the gas-phase dissociation LaCl2(NEt2) → LaCl2 + NEt2 by B2GP-PLYP-D3(BJ)//ωB97X-D3(BJ) (remark: not checked against measurements) → 0 K bond dissociation energy 3.77 eV
isolated-molecule dissociation MoF5(hmds) → MoF5 + hmds, hmds: bis(trimethylsilyl)amido by PBE0-D3(BJ)//ωB97X-D3(BJ) (remark: not checked against measurements) → 0 K bond dissociation energy 2.36 eV